DFT results

When the reaction Ti(N(CH3)2)3(Cp)* → Ti(N(CH3)2)2(Cp)* + N(CH3)2* on Si-terminated C54-TiSi2(111) precovered with 8.8 Si per nm² (1.82 nm² cell) is calculated with r2SCAN+rVV10//rev-vdW-DF2 (remark: the same calculation in rev-vdW-DF2 missed its lab check on clean surfaces' barriers; the surface itself rearranges; the search may have missed a lower arrangement of the layer), the activation barrier relative to the adsorbed reactant is 0.60 eV, the TS energy vs. gas-phase reactant is -1.03 eV and the transition-state energy relative to that on the clean surface, both referenced to the gas phase is -0.47 eV.
We ran HSE on Mo<sub>Bi</sub> in tellurobismuthite (Bi<sub>2</sub>Te<sub>3</sub>) and found that its closest molybdenum–tellurium distance, charge state 0 is 2.83 Å and its Mo dopant offset from the lattice site at q = 0 is 0.28 Å.
We ran LAK on r2SCAN geometries on an In atom (bonded to 6 O; to 5 O without the defect; 3.45 Å from the defect) at interstitial H (charge -1; as a hydroxyl; nearest metals Ga at 2.4 Å, In at 2.5 Å, In at 2.7 Å, In at 2.9 Å and In at 3.0 Å) in a-In-Ga-O (cation ratio In:Ga = 2:1) (remark: such values missed their lab check, which had only other elements; a learned potential made the glass; the structure isn't a minimum in HSE06; it may ionize in a larger cell; metals trap two of the electrons, and in HSE06 such forms are almost never as stable as charge +1) and found that its QCC C_Q for In-115 is -405 MHz.
When a Ga atom (bonded to 4 O; 3.75 Å from the defect) at an O vacancy (charge 0; the missing O was bonded to 2 Ga and 2 Zn; nearest metals Ga at 1.3 Å, Zn at 1.8 Å, Zn at 2.0 Å, Ga at 2.4 Å and Ga at 3.2 Å) in amorphous In-Ga-Zn oxide (In:Ga:Zn = 1:2:1) is calculated with HSE06 on r2SCAN geometries (remark: such values missed their lab check; a learned potential made the glass; includes a lasting rearrangement of the glass), the ⁷¹Ga quadrupole coupling C_Q (eQV_zz/h) is 17.4 MHz.
When Sn<sub>Si</sub>–Na<sub>i</sub> in α-quartz SiO<sub>2</sub> (charge 0, spin 1/2, about C1 symmetry, nucleus: Sn with 4 O at 1.99 to 2.05 Å, part of the defect and with the most spin) is calculated with PBEsol on HSE06 geometries (remark: the isotropic part lacks core polarization), the ¹¹⁹Sn isotropic hyperfine parameter is -13635 MHz and the anisotropic part (A∥ − a)/2 of the ¹¹⁹Sn hyperfine interaction is -190 MHz.
We ran RPBE on r2SCAN geometries on V at an Pd site in a-Pd<sub>80</sub>Si<sub>20</sub> (site average) (remark: the same calculation in r2SCAN missed its lab check; a learned potential made the glass; some hops differ from the host atom's; only 2 sites gave a value; sites were chosen for an easy hop of the host's atom) and found that its vacancy-hop activation energy relative to Pd self-diffusion (migration barrier difference minus binding energy) is 0.03 eV.
When intact adsorbed WF6 on hydroxylated MgO(111), with 13.1 bridging OH per nm² (coverage 1.09 per nm²) is calculated with r2SCAN on r2SCAN+rVV10 geometries (remark: at best metastable, as a reacted form is lower; a bond of the surface opens), the vacuum-level shift upon adsorption (vs. the adsorbate-free surface) is 3.52 eV.
When SiH4 adsorbed on Rh(211) precovered with 1.7 hfac per nm² (1.78 nm² cell, hfac: hexafluoroacetylacetonate) is calculated with rev-vdW-DF2 (remark: an adsorbed state may be short-lived; only a state on top of the layer, and a chemisorbed one may have been missed; it may split as it lands; the layer has a lower arrangement that the search missed), the silicon–hydrogen bond length in the adsorbate is 1.49 Å.
When Si3Ge (P-4m2) with Se on 6.25% of the Ge sites (7.5×10²⁰ cm⁻³) (ordered alloy, periodic array of neutral dopants, at the undoped r2SCAN lattice, no spin-orbit coupling) is calculated with TASK on r2SCAN geometries (remark: not checked against measurements; its carriers are neither clearly free nor bound), the conduction valley energy at k = 0.33·Z (from Γ) relative to the CBM in the undoped host is 0.254 eV.
We ran HSE on O<sub>N</sub>–H<sub>i</sub> in β-Si<sub>3</sub>N<sub>4</sub> (N site, CN = 3 (Si), d<sub>avg</sub> = 1.74 Å, M = 1 μB (q = -1), 0 μB (q = -2), metastable at q = -1) (remark: one charge is never the lowest (negative U); it has rearranged away from the named sites; the pair isn't bound at some charges; such values missed their lab check) and found that its structural relaxation energy of the q = -1 state from the atomic positions of the q = -2 state is 1.79 eV and its structural relaxation energy of the q = -2 state from the atomic positions of the q = -1 state is 2.02 eV.
When the inward B diffusion step at the RhAl(110) surface terminated by Al and Rh (1.3 × 10¹⁴ B atoms/cm², migration from the most favorable site no deeper than 2.15 Å to the most favorable one 2.15–4.3 Å deep) is calculated with rev-vdW-DF2 (remark: not checked against measurements), the overall electronic energy barrier (w/o ZPVE) is 2.34 eV, the ZPE(TS) − ZPE(IS) is -0.01 eV and the frequency factor at 300 °C is 6.7e+12 s⁻¹.
We ran r²SCAN on Ca<sub>Hf</sub>–S<sub>O</sub> in monoclinic HfO<sub>2</sub> (q = +2, 3-fold coordinated O site, host O–Hf bond lengths 2.04–2.14 Å) (remark: such values missed their lab check, which had only other elements) and found that its initial-state Hf 4f core-level binding energy shift relative to the pristine crystal for an atom 2.7 Å from the defect center is 0.57 eV, its initial-state Hf 4f core-level binding energy shift relative to the pristine crystal for an atom 3.3 Å from the defect center is 0.41 eV, its initial-state Hf 4f core-level binding energy shift relative to the pristine crystal for an atom 3.4 Å from the defect center is 0.46 eV and its initial-state Hf 4f core-level binding energy shift relative to the pristine crystal for an atom 3.8 Å from the defect center is 0.62 eV.
We ran LAK on r2SCAN geometries on a Zn atom (neighbours O at 1.90, 1.99 and 2.00 Å; H at 1.68 Å; nearest metal Zn at 2.56 Å; 1.68 Å from the defect) at interstitial H (charge -1; as H on metal; nearest metals Zn at 1.7 Å, Zn at 1.7 Å, Zn at 2.6 Å, Ga at 2.7 Å and Zn at 2.7 Å) in a-Ga-Zn-O (cation ratio Ga:Zn = 1:2) (remark: such values missed their lab check; a learned potential made the glass; usually not the lowest form at this charge; the sign means little, as η is near 1) and found that its ⁶⁷Zn NQCC (C_Q) is 19.0 MHz and its asymmetry parameter of the nuclear quadrupole interaction is 0.84.
When the gas-phase ligand exchange ScCl3 + Ga(CH3)3 → Sc(CH3)Cl2 + Ga(CH3)2Cl is calculated with ωB97X-D3(BJ), the entropy change of the reaction at 298 K and 1 bar is 24.1 J/(mol K) and the zero-point energy difference (products minus reactants) is -3.5 kJ/mol.
When rutile TiO2 with 2 In for Ti and 1 O vacancy in 16 formula units (lowest arrangement found, stress-free, space group P1, the ideal rutile cell's axes a ≤ b) is calculated with r2SCAN+rVV10 (remark: not checked against measurements; the rutile cell can't hold a distortion that may lower it; undoped rutile TiO2 comes out much too soft; includes local shifts around the defects), the average polar displacement of Ti along a is 0.039 Å, the b component of the average Ti polar displacement is 0.044 Å, the site-averaged Ti polar displacement δ<sub>c</sub> is 0.005 Å and the point-charge polarization with formal ionic charges is 9.4 μC/cm2.
When the first transition state in the aqueous cleavage of the Ge-O bond of Ge(OH)3-OSiH3 (a cluster model of SiGe's oxide) by H3PO4 (no further explicit waters, etchant at 1 mol/L, associative path; at this point: Ge-O forms and H transfer) is calculated with B3LYP-D4/C-PCM, the internuclear distance of the scissile Ge–O bond to the leaving group is 1.903 Å, the imaginary frequency magnitude is 436 cm⁻¹, the Ge-O distance (forming bond) is 1.997 Å and the angle between the forming bond and the leaving-group bond is 85 degrees.
When niobium on hafnium's site in a stack of monoclinic HfO<sub>2</sub>(010) sandwiched between TiN(001) electrodes with 7.5 more oxygen atoms per nm² (interface 1, 3.0 Å from the electrode's outermost plane, site with 7 O neighbours, 9.4×10¹³ per cm²) is calculated with GGA-PBEsol (remark: one site in one model; not checked against measurements), the formation energy at the electrode's Fermi level (against bcc Nb and hcp Hf) is 1.98 eV.
When Y<sub>Zr</sub>–Y<sub>Zr</sub> in m-ZrO<sub>2</sub> (charge -1, spin 1/2, about C1 symmetry, nucleus: O with 2 Zr at 2.02 to 2.05 Å and 1 Y at 2.28 Å, 2.81 Å from the atom with the most spin) is calculated with HSE (remark: this charge is never the stable one), the ¹⁷O principal hyperfine coupling constant (smallest in magnitude) is 1.14 MHz, the oxygen-17 hyperfine interaction tensor eigenvalue with the middle absolute value is 1.35 MHz, the oxygen-17 hyperfine interaction tensor eigenvalue farthest from zero is -9.46 MHz and the core-polarisation term of the isotropic ¹⁷O HFCC is 2.83 MHz.
When a C atom (bonded to H and 2 N; C-N 1.33 Å) of intact adsorbed 1,2,4-triazole on OH-terminated anatase TiO<sub>2</sub>(001) (4.7 terminal OH nm⁻²) (at a coverage of 0.78/nm²) is calculated with r2SCAN on r2SCAN+rVV10 geometries (remark: the real surface's full reconstruction is left out), the Bader charge on C in the ground state is 1.17 e, the Bader charge of C with the core hole (hole charge included) is -0.18 e and the change in adsorbate Bader electron population from the ground state to the core-hole state (overestimates electron transfer) is 0.14.
We ran HSE06 band edges on the r2SCAN+rVV10 line-up on a polar Pca2_1 HfO<sub>2</sub>(111) slab between the (0001) faces of two ruthenium electrodes shorted together (6 cation planes thick, hcp Ru strained to fit the film, abrupt single-domain model, polarization counted from cubic fluorite, with 1/2 O removed and 1/2 N added for each outermost cation at its top interface, polarized away from the top interface) (remark: this method missed its lab check) and found that its electron SBH at the interface on the tail side of the polarization vector is 2.44 eV, its n-type Schottky barrier with polarisation pointing towards the interface is 2.76 eV, its hole barrier Φ<sub>h</sub> at the interface with negative bound polarization charge is 3.68 eV and its hole barrier Φ<sub>h</sub> at the interface with positive bound polarization charge is 3.37 eV.
We ran HSE on Y<sub>Hf</sub>–H<sub>i</sub> in hafnium zirconium oxide (HfZrO<sub>4</sub>) (space group No. 7) (polar orthorhombic phase, Hf and Zr in alternate (001) planes, charge +1, spin 1/2, about C1 symmetry, nucleus: O with 2 Zr at 2.11 to 2.16 Å, 1 O at 2.34 Å and 1 Y at 2.38 Å, with the most spin) and found that its p-orbital spin population in the atom's PAW sphere is 0.511 electrons.
We ran r2SCAN on r2SCAN+rVV10 geometries on the adsorbed product of the step Ru(dmbd)(CO)3 → C9H9O3Ru* + H* (Ru(dmbd)(CO)3 dissociates at a C-H bond of one of the diene's methyls; dmbd = 2,3-dimethylbutadiene) on O-covered Pt(111) (0.25 ML, fcc sites, 2×2) (at a coverage of 0.94/nm²) (remark: the program warned about the relaxation's electronic state; the product may have lower forms) and found that its adsorbate-modified work function is 4.83 eV.
We ran r2SCAN+rVV10 on polar orthorhombic (Pca21) ZrO2 with In on 6.25% of the cation sites and compensating vacancies on 1.56% of the O sites (clamped to the polar phase's (111) plane at -2% biaxial strain, in its own lowest orientation, one quasi-random Zr30In2O63 cell) (remark: not checked against measurements) and found that its energy relative to the polar orthorhombic Pca2_1 film is -0.1 meV per formula unit.
When the reaction Si2H6(g) → Si2H5* + H* (dissociative adsorption) at two top atoms that face each other across a trough (bare Si and bare Si) on otherwise H-saturated Si(110) (1.25 nm² surface cell) is calculated with RPBE//r2SCAN+rVV10 (remark: not checked against measurements), the binding energy before reaction (negative if bound) is 0.17 eV and the reaction energy relative to the separated reactants is -1.77 eV.